According to transition-state theory on ωB97M-V//r2SCAN+rVV10, the reaction H* + H* → H2(g) (recombinative desorption) at two bonded surface atoms (Ga-H and N-H) on otherwise clean GaN(10-10), strained by −1.5% in its plane (1.28 nm² cell) (remark: r2SCAN+rVV10 missed its lab check on barriers) has a log10 of k in 1/s for the activated step at a temperature of 700 °C of -0.1, a log10 of k in 1/s for the activated step at a temperature of 900 °C of 2.2 and a log10 of k in 1/s for the activated step at a temperature of 1100 °C of 3.9.
According to r2SCAN+rVV10, the band of the umbrella of CH3 bonded to N (mixed with the antisymmetric deformation of CH3 bonded to N; 6 modes per cell) at the reacting site after the step Ge-H* + Hf(NMe2)4 → Ge-Hf(NMe2)3* + HNMe2 on Ge(111), with one H on each top Ge atom (1.2 nm² cell) (remark: the product may have lower forms) has a harmonic wave number of the lowest-energy mode in the band of 1419 cm-1 and a max. harmonic freq. in the band of 1457 cm-1.
At the PBEsol on rescaled r2SCAN geometries level, one F atom captured by the Ti monovacancy in Ti₂AlN (space group P6₃/mmc) (remark: not checked against measurements) shows a log10 of the vacancy-to-host-atom ratio at which half of the fluorine is trapped at 100 °C of -13.0, a log10 of the vacancy-to-host-atom ratio at which half of the fluorine is trapped at 400 °C of -7.5 and a log10 of the vacancy-to-host-atom ratio at which half of the fluorine is trapped at 800 °C of -4.9.
According to HSE06, P on Si's site next to P on Si's site in Si2N2O (space group Cmc21) (charge -1, spin 1/2, about C1 symmetry, nucleus: Si with 1 O at 1.62 Å and 3 N at 1.71 to 1.74 Å, 2.63 Å from the atom with the most spin) (remark: this charge is never the stable one; the isotropic part lacks core polarization) has a smallest-magnitude principal value of the ²⁹Si hyperfine tensor of -7.65 MHz, a median-magnitude eigenvalue of A(²⁹Si) of -9.22 MHz and a largest-magnitude principal value of the ²⁹Si hyperfine tensor of -12.1 MHz.